DFT results

| Crystal | System | Theory | Remark | Relative energy of the identically strained bulk counterpart (unstrained monoclinic P21/c bulk taken as zero) [meV per cation] |
|---|---|---|---|---|
| (111) slab in vacuum with 5 cation layers cleaved from bulk cubic HfO2 (space group P-43m) | at -3% biaxial strain, bare, held to its symmetry | r2SCAN+rVV10 | not checked against measurements | 200.2 |